Simulation summary

normal Si-Si bond in the near-interface region of SiO2 on (001)-oriented Si (model 2), 1.9 Å into the Si from interface 1, total charge +1, reaction: Si-H-Si → Si-Si + H on a nearby anion by HSE06 hybrid DFT (remark: one path at one site in one model; not checked against measurements) → forward barrier 1.46 eV